Simulation summary

Compound & Symmetry & Case & Theory & Remark & Result & experiment \\
\hline
rhombohedral Bi & R-3m & -2% biaxial strain in the (10-10) plane & r2SCAN & - & c-axis length 12.11 Å; crystal density 9.695 g/cc; mean NN distance 3.057 Å; distance from bismuth to the closest atom in its first coordination shell 3.057 Å; distance from Bi to its farthest first-shell neighbor 3.580 Å; strain perpendicular to the (10$\bar{1}$0) plane 1.627 % & unstrained Bi (rhombohedral, R-3m): density = 9.8 g/cm³ (298 K); unstrained Bi (α, R-3m): a = 4.546, c = 11.862 Å (298 K, hexagonal cell, average of several determinations) \\
rhombohedral Ge$_4$Si$_3$C & R3m, rhombohedral & biaxial ε$_∥$ = -3%, (11$\bar{2}$0) plane & r2SCAN & - & c-axis length 35.85 Å; crystal density 4.418 g/cc; mean NN distance 2.175 Å; distance from germanium to the closest atom in its first coordination shell 2.167 Å; distance from Ge to its farthest first-shell neighbor 2.388 Å; strain perpendicular to the (11$\bar{2}$0) plane 1.758 % & - \\
rhombohedral Co$_6$Mo$_7$ & R$\bar{3}$m, rhombohedral & uniaxially strained by +3% along [1$\bar{1}$00] & r2SCAN & - & c-axis length 25.48 Å; crystal density 10.04 g/cc; mean NN distance 2.451 Å; distance from cobalt to the closest atom in its first coordination shell 2.307 Å; distance from Co to its farthest first-shell neighbor 2.945 Å; average strain perpendicular to the loading direction -0.898 % & - \\
rhombohedral BiMgF$_6$ & R$\bar{3}$m, rhombohedral & at 8 GPa & r2SCAN & doubtful & c-axis length 7.593 Å & - \\
tetragonal PbGe$_9$ & I$\bar{4}$m2, tetragonal & biaxial ε$_∥$ = +1%, (100) plane & r2SCAN & - & c-axis length 29.46 Å; crystal density 5.760 g/cc; mean NN distance 2.505 Å; distance from lead to the closest atom in its first coordination shell 2.681 Å; distance from Pb to its farthest first-shell neighbor 2.683 Å; strain perpendicular to the (100) plane -0.601 % & - \\
HgO & P3221 & +1.5% biaxial strain in the (10-10) plane & HSE06+D3 & - & c-axis length 8.984 Å; crystal density 10.23 g/cc; mean NN distance 2.028 Å; distance from mercury to the closest atom in its first coordination shell 2.028 Å; distance from Hg to its farthest first-shell neighbor 2.029 Å; strain perpendicular to the (10$\bar{1}$0) plane -1.073 % & unstrained HgO (trigonal, P3121): a = 3.577, c = 8.681 Å, density = 11.14 g/cm³ \\
FeAgO4 & I-4 & +0.8% biaxial strain in the (100) plane & r2SCAN & - & c-axis length 4.576 Å; crystal density 4.431 g/cc; mean NN distance 1.717 Å; distance from iron to the closest atom in its first coordination shell 1.640 Å; distance from Fe to its farthest first-shell neighbor 1.641 Å & - \\
Nb2GaSi & P63/mmc & - & r2SCAN & doubtful & c-axis length 12.96 Å & - \\
rhombohedral PbSnSr$_8$O$_{12}$ & R$\bar{3}$, rhombohedral & uniaxially strained by -2% along [11$\bar{2}$0] & r2SCAN & - & c-axis length 12.16 Å; crystal density 5.857 g/cc; mean NN distance 2.287 Å; distance from strontium to the closest atom in its first coordination shell 2.474 Å; distance from Sr to its farthest first-shell neighbor 2.979 Å; average strain perpendicular to the loading direction 0.574 % & - \\
tetragonal Al$_4$Cu$_3$La$_2$Mg & P$\bar{4}$m2, tetragonal & biaxial ε$_∥$ = -3.6%, (100) plane & r2SCAN & - & c-axis length 10.32 Å; crystal density 5.259 g/cc; mean NN distance 2.606 Å; distance from aluminum to the closest atom in its first coordination shell 2.373 Å; distance from Al to its farthest first-shell neighbor 2.684 Å; strain perpendicular to the (100) plane 2.726 % & - \\
trigonal CdPb$_2$Br$_6$ & P$\bar{3}$1m, trigonal & uniaxially strained by -1.5% along [11$\bar{2}$0] & r2SCAN+rVV10 & - & c-axis length 6.368 Å; crystal density 5.584 g/cc; mean NN distance 2.854 Å; distance from bromine to the closest atom in its first coordination shell 2.801 Å; distance from Br to its farthest first-shell neighbor 3.040 Å; average strain perpendicular to the loading direction 0.514 % & - \\
rhombohedral Al$_3$ScN$_4$ & R3m, rhombohedral & biaxial ε$_∥$ = -2.25%, (11$\bar{2}$0) plane & HSE06 & - & c-axis length 30.73 Å; crystal density 3.424 g/cc; mean NN distance 1.883 Å; distance from scandium to the closest atom in its first coordination shell 1.985 Å; distance from Sc to its farthest first-shell neighbor 2.104 Å; strain perpendicular to the (11$\bar{2}$0) plane 1.563 % & - \\